DFT results

| Crystal | Case | Method | Remark | Result |
|---|---|---|---|---|
| bare Si(100) p(2×2) surface with tilted dimers | Br atom (bonded to Si of the surface) of reacted HBr (split into Br (on Si) and H (on Si)), adsorption density 0.85 nm⁻² | r²SCAN+rVV10 | other products may be lower | bond length Br-Si (to the surface) 2.25 Å; height above the adsorbate-free surface's top heavy atom 1.8 Å |
| dried amorphous SiO2, with strained, exposed Si and 1.4 free OH per nm² | Br atom (bonded to Si of the surface; accepting an H bond from O) of reacted HfBr4 (split into Br3Hf (on O and Si) and Br (on Si)), coverage 0.69 per nm² | r²SCAN+rVV10 | one small patch, and a learned potential made the glass; the surface is metastable, as it has a lower form; other products may be lower | bond length Br-Si (to the surface) 2.20 Å; hydrogen-bond length from H to its acceptor (accepted from O) 2.62 Å; height above the adsorbate-free surface's top heavy atom 0.0 Å |
| H-terminated Si0.5Ge0.5(100)-(2×1) (one H per dimer atom) | Br atom (bonded to Si of the surface) of reacted Br2 (split into Br (on Ge) and Br (on Si)), adsorption density 0.82 nm⁻² | r²SCAN+rVV10 | one random arrangement of the alloy; other products may be lower | bond length Br-Si (to the surface) 2.24 Å; height above the adsorbate-free surface's top heavy atom 2.2 Å |